First-principles data

1. Te2Se (Cmcm): r2SCAN+D3(BJ) density 5.906 g/cm³, mean distance to the nearest neighbour 2.830 Å, lattice constant a 5.786 Å, lattice constant b 8.118 Å, lattice constant c 8.002 Å, shortest distance from Te to another atom 2.798 Å